At the HISS level, SrAg5 (space group F-43m) (at 2 GPa) shows a softest optical mode frequency at q = 0 (negative if unstable) of 55.50 cm-1.
According to HSE06, PbAlHf4 (space group I422) has a softest optical mode frequency at q = 0 (negative if unstable) of 56.79 cm-1.
At the PBEsol level, LiHfPtGa (space group F-43m) shows a softest optical mode frequency at q = 0 (negative if unstable) of 155.7 cm-1, a mean electronic dielectric constant ε∞ of 16.61, an orientationally averaged refractive index in the long-wavelength limit of 4.076 and an extraordinary minus ordinary refractive index of 0.000.
At the vdW-DF2 level, InCdAsS (space group R3m) shows a softest optical mode frequency at q = 0 (negative if unstable) of 37.10 cm-1.
At the HSE06 level, CdPb4S3Se2 (space group I4mm) ((110) in-plane biaxial strain of +2.25%, no out-of-plane cell relaxation) shows a softest optical mode frequency at q = 0 (negative if unstable) of -73.21 cm-1.
At the PBEsol level, Ag2BeSiTe4 (space group I-42m) shows a softest optical mode frequency at q = 0 (negative if unstable) of 42.34 cm-1.
At the EAM (force field) level, AlCuNi2 (space group P4/mmm) (remark: doubtful: it relaxed to a cell whose proportions differ from the given one's by over 8%) shows a softest optical mode frequency at q = 0 (negative if unstable) of 155.4 cm-1.
At the r2SCAN level, CuHf2Ge (space group P4/mmm) shows a softest optical mode frequency at q = 0 (negative if unstable) of 83.56 cm-1.